Computed values

Within DFT-LDA, C₂F₃N (#36) (at 3 GPa) (remark: doubtful) is found to have a direction-averaged hole mass mh (harmonic mean) of 4.143 m_e.

Within r²SCAN+D3(BJ), Rb₂SrCaAsP (#6) (ε = +3% along [100], all other strain components zero) is found to have a direction-averaged hole mass mh (harmonic mean) of 1.234 m_e.

Sn2SeTe (Pmn21) was studied in rev-vdW-DF2, where its calculated E_gap equals 0.29 eV.

IrCuAl₂ (#67) (at 6 GPa) was studied in HSE, where its density of electronic states g(E) within roughly 0.2 eV on either side of the Fermi level equals 0.047 states/eV per atom.

Ag3Mn3VTe8 (R-3m) was studied in DFT-LDA (remark: doubtful: it includes the strain energy of another functional's geometry), where its ΔHf equals 0.04 eV/atom.

Within r²SCAN, MnGa2Al6 (P-62m) (P-62m order with 67% unlike pairs) (remark: not the ground state; doubtful) is found to have a ΔHf of 0.08 eV/atom.

NaTaF6 (P42/mcm) was studied in r²SCAN, where its ε∞ (isotropic average) equals 2.107, its static refractive index n(0) averaged over directions equals 1.452 and its ne − no equals 0.006.

YScTl₂Te₄ (#10) was studied in HSE, where its lattice parameter a equals 7.536 Å, its cell length b equals 4.352 Å, its length of lattice vector c equals 8.517 Å, its theoretical density equals 6.551 g/cc, its mean NN distance equals 3.108 Å and its lattice parameter β (conventional cell) equals 107.2 °.